{"compound": "triclinic C17H16N2O4S", "space_group": "P-1", "method": "r2SCAN+rVV10", "E_f [eV per atom]": -0.23}
{"compound": "tetragonal Au2CuAl", "space_group": "I-4m2", "method": "r2SCAN", "volume [Å³/atom]": 15.1}
{"compound": "hexagonal Rb3Ir2H9", "space_group": "P63/mmc", "method": "r2SCAN", "r2SCAN band gap before spin-orbit correction [eV]": 2.57}
{"compound": "Cs3CeCu2Br9", "space_group": "P-3m1", "method": "r2SCAN+rVV10", "DOS at E_F [per eV per atom]": 0.67}